Calculated properties

formula; symmetry; case; functional; ionisation energy [eV]
CaZrO3; P3m1; (11-20) surface, 7.1 Å film; DFT-LDA; 4.84